MACE-MPA-0 (machine-learned potential) run on SrCaYAgSe4 [#10], (001) in-plane biaxial strain of +0.8% finished: energy difference ΔE with respect to the unstrained lattice = 0.893 meV atom⁻¹, ⟨σ_∥⟩ (tension positive) = 0.664 GPa
GGA-PBEsol run on GaSH [#187] finished: atomic volume = 11.8 Å3/atom
HSE run on In2B4As3Bi3 [#156], lattice parameters set to In2B4As3Sb3 values finished: calculated electronic band gap = 0.00 eV
rVV10 run on Zr2PbGeS6Se2 [#8], (100) in-plane biaxial strain of +1% finished: energy difference ΔE with respect to the unstrained lattice = 1.057 meV atom⁻¹, ⟨σ_∥⟩ (tension positive) = 0.698 GPa
GGA-PBEsol run on ScZrTi2P2 [I4mm] finished: formation energy = -1.25 eV/atom
MACE-MPA-0 (machine-learned potential) run on NaIn2GaBr4 [#10] finished: modulus of rigidity (Hill average) = 7.12 GPa, Young's modulus (Voigt–Reuss–Hill average) = 18.86 GPa, Poisson's ratio (Voigt–Reuss–Hill average) = 0.324, longitudinal sound speed in the polycrystalline material = 2.648 km/s, transverse wave speed c_T in a polycrystalline solid = 1.351 km/s, θ_D from the mean sound velocity = 138.9 K
GGA-PBEsol run on Cd2SnPbGe2P2As2 [#1] finished: longitudinal sound speed in the polycrystalline material = 3.678 km/s, transverse wave speed c_T in a polycrystalline solid = 1.907 km/s, θ_D from the mean sound velocity = 220.7 K
rVV10 run on HfSSe [#11] (remark: without LO-TO splitting) finished: highest phonon wavenumber at q = 0 (without LO–TO splitting) = 298 1/cm
r²SCAN run on stannite-type Cu2HgSiTe4 finished: atomic volume = 28.0 Å3/atom
PET-OMAD-S (machine-learned potential) run on Na2MgGeTe4 [#121] finished: wavenumber of the lowest-lying optical phonon at the Brillouin zone centre (negative if imaginary) = 50.61 1/cm
SCAN+rVV10 run on InAl3As2Sb2 [Cm] finished: atomic volume = 27.1 Å3/atom
r2SCAN+D3(BJ)-ATM run on Ba2OsH6 [#225] finished: formation energy = -0.67 eV/atom